Simulation summary

formula, space group, theory, remark, energy relative to the composition-weighted average of PtSSe and PtTeSe in their P2/m forms [meV per atom]
Pt2TeSSe2, C2/m, DFT (r2SCAN), doubtful: it includes the strain energy of another functional's geometry, 18.22